Computed values

Within PET-OMat-S+D3(BJ) (machine-learned potential), lead cadmium telluride (PbCdTe₂) (space group R3m, no. 160) is found to have a K0 of 17 GPa.

Within DFT (PBEsol), a (110)-oriented film of tantalum (Ta) (~9 Å thick) is found to have a computed energy band gap of 0.00 eV.